First-principles data

According to HISS, the (010) triclinic NaBH₃ surface (P-1) (12.7 Å slab) has an E_vac − E_VBM of 5.88 eV.

According to PBEsol, the (010) monoclinic SrTaF₇ surface (P2₁/m) (10.8 Å slab) has an E_vac − E_VBM of 9.12 eV.

According to optB86b-vdW, an isolated sheet of ZrSn₄S₁₀ has an E_vac − E_VBM of 6.76 eV.

At the HSE06 level, the (001) surface of CsAlSe2 (C2/c) (22.2 Å film) shows an E_vac − E_VBM of 5.74 eV.

According to HSE06, the (001) tetragonal CsF₂ surface (I4/mmm) (14.2 Å slab) has an E_vac − E_VBM of 7.81 eV.

At the AM05 level, an isolated sheet of Zr₆PS₉Te₂ (distant pair) shows an E_vac − E_VBM of 5.60 eV.

At the LDA level, the (001) orthorhombic silver nitrate surface (P2₁2₁2) (5.1 Å slab) shows an E_vac − E_VBM of 7.05 eV.

According to r2SCAN+rVV10, the (001) orthorhombic cadmium telluride surface (Pbca) (8.0 Å slab) has an E_vac − E_VBM of 5.70 eV. Measurements on CdTe (F-43m) find an ionisation energy of 5.7 eV.